Computed values

iron(III) niobate (I-4m2, #119) / DFT (PBEsol) (remark: not the ground state) / total magnetic moment per atom: 0.81 μ_B/atom
BrClCo, ultrathin sheet, in-plane εxx = εyy = +1% / DFT (PBEsol) / total magnetic moment per atom: 1.00 μ_B/atom